Crystal; Space group; System; Functional; Remark; Result
Ba3Sr3Sb2N2; P63/mmc; V_Ba defect, under the most favorable growth conditions for the defect; r²SCAN+rVV10 with HSE06 band edges; -; defect formation energy with EF halfway between the VBM and CBM 1.31 eV
monoclinic ZrO2; P21/c; Sc on Zr's site next to Ti on Zr's site; HSE; "the host may rearrange around Sc_Zr–Ti_Zr(+2); shallow levels aren't counted"; upper limit of the stable charge-state range 2 e